Calculated properties

methylated amorphous SiO2 with 2.8 Si-CH3/nm² and 1.4 OH/nm² (model of SiOCH), reaction O-H* + SiHCl3 → O-SiCl3* + H2, surface cell area 1.45 nm² by r2SCAN+rVV10 (remark: one patch of a glass that a learned potential made; the slab may have a lower form) → partial charge of the reacting O atom at the transition state from Bader analysis -1.56 e, partial charge of the reacting Si atom at the transition state from Bader analysis 3.05 e